Calculated properties

- Sc2TeI4 (Im-3m): r²SCAN+rVV10 average volume per atom 38 A^3/atom
- RbHf7N8 (P-3m1): r2SCAN average volume per atom 13 A^3/atom
- molybdenum aluminum hydride (Mo9Al24H) (Cm), no spin: r2SCAN average volume per atom 15 A^3/atom
- Co3GaB (Pm-3m): r2SCAN average volume per atom 11 A^3/atom
- Ag3Fe3Ga2Se8 (P-4): r2SCAN average volume per atom 24 A^3/atom
- KAlOS (Cmce): r2SCAN average volume per atom 22 A^3/atom
- strontium scandium oxide (Sr3Sc2O6) (I4/mmm): r2SCAN average volume per atom 15 A^3/atom
- SiAsS (Pnna): HSE06+D3 average volume per atom 22 A^3/atom
- lutetium bismuth oxide (LuBi3O6) (C222): r²SCAN+U average volume per atom 17 A^3/atom
- K2Zn3H8 (Pc): r2SCAN average volume per atom 15 A^3/atom
- Hf2GeO6 (C2/c): PBE0 average volume per atom 11 A^3/atom
- lithium zinc gallium arsenide (LiZnGa3As4) (P-43m): r²SCAN+rVV10 average volume per atom 21 A^3/atom
- mercury beryllium telluride (HgBe3Te4) (I-42m): r2SCAN average volume per atom 25 A^3/atom
- Cs-Nb-Ir compound CsNb2Ir17 (P-3m1): r2SCAN average volume per atom 20 A^3/atom
- magnesium carbodiimide (R-3m): r²SCAN+rVV10 average volume per atom 11 A^3/atom
- cesium potassium titanium oxide (Cs3K2Ti8O18) (Pm): r2SCAN average volume per atom 15 A^3/atom